bare W(110), reaction [C4H9S]* + WOCl4 → Cl* + [C4H9S]WOCl3 at a full inhibitor layer of butanethiol (bound by BuSH → C4H9S* + ½ H2; 6.1 per nm²), less one molecule per cell,, 1.48 nm² cell, gas at 10 Pa by transition-state theory on rev-vdW-DF2//r2SCAN+rVV10 (remark: not checked against measurements; from a constrained structure, not a true saddle; the adsorbed precursor is ionized, so this holds only at about one per cell; the reference layer relaxed to a lower form; the top may be a constrained point on the way into the layer; with estimated vibrations) → log k (base 10, k in s⁻¹) for the surface reaction from the adsorbed state at 400 °C 5.3
bare TiN(100) surface, bis(ethylcyclopentadienyl)ruthenium adsorbed on a full inhibitor layer of 1,2-ethanedithiol (bound by ethanedithiol → C2H5S2* + ½ H2; 3.4 per nm²), 1.78 nm² cell by r2SCAN+rVV10 (remark: not checked against measurements; the reference layer relaxed to a lower form) → molecular adsorption energy (negative if bound) -0.87 eV